formula & space group & method & atomic volume [Å^3/atom] \\
\hline
ordered Al₀.₇₅Ga₀.₂₅As & Cm & GFN1-xTB (tight binding) & 22.2 \\
Si3Ge3N8 & C2 & LDA & 10.1 \\